Calculated properties

We ran PBEsol (partly with r2SCAN force constants) + T-matrix and Boltzmann transport on Re on C's site in 4H-SiC (space group P63mc) (4H polytype, quasi-cubic (k) C site, charge +1, 2 unpaired electrons, Re relaxed off the site, no free-carrier scattering, averaged over directions) (remark: the same calculation in r2SCAN missed its lab check on dopants that give free carriers; the defect's scattering is probably a little low; leaves out scattering by the defect's spin or reorientation; from a small supercell, whose images affect the defect strongly) and found that its lattice thermal conductivity κ_L (300 K, 1e17 defects/cm³) is 417 W/m-K, its 300 K lattice thermal conductivity at a defect density of 1E18 cm-3 is 373 W/m-K, its 300 K lattice thermal conductivity at a defect density of 1E19 cm-3 is 256 W/m-K and its lattice heat conductivity for 1 × 10²⁰ defects per cubic centimetre at 300 K is 101 W/m-K.

When V on Ga's site in β-Ga2O3 (space group C2/m) (octahedral Ga site, charge +2, no free-carrier scattering, 1e20 defects/cm³, axes b < c < a) is calculated with PBEsol (partly with r2SCAN force constants) + T-matrix and Boltzmann transport (remark: the same calculation in r2SCAN missed its lab check on dopants that give free carriers; the defect's scattering is probably a little low; the change in the bonds probably reaches beyond the atoms calculated), the κ_ph (∥ a, 300 K) is 10.6 W/m-K, the lattice contribution to the thermal conductivity along [010] at 300 K is 16.5 W/m-K and the phonon thermal conductivity normal to the (001) plane at 300 K is 13.7 W/m-K.

We ran r2SCAN + T-matrix and Boltzmann transport on Pb on Si's site in β-Si3N4 (space group P63/m) (neutral, averaged over directions) (remark: this method missed its lab check; rough, as it's largely extrapolated to long waves; this method makes the pure crystal's conductivity far too high) and found that its phonon thermal conductivity at 300 K and a defect density of 1 × 10²¹ cm⁻³ is 14.6 W/m-K.

We ran HSE06 (partly with r2SCAN force constants) + T-matrix and Boltzmann transport on Cr on the In site in bixbyite In2O3 (space group Ia-3, #206) (C2-symmetric In site, neutral, 3 unpaired electrons, 1e20 defects/cm³) (remark: the same calculation in r2SCAN missed its lab check; leaves out scattering by the defect's spin or reorientation) and found that its lattice thermal conductivity at 300 K with defect scattering from the mass difference only is 12.5 W/m-K and its κ_lat at 300 K with the defect modeled as a pure force-constant perturbation is 12.5 W/m-K.